Computed values

crystal, symmetry, theory, computed E_gap [eV]
ordered GaAs0.375Sb0.625, R3m, OFR2, 0.0
BiIn2TiTe6, Cm, r2SCAN+D3(BJ), 0.0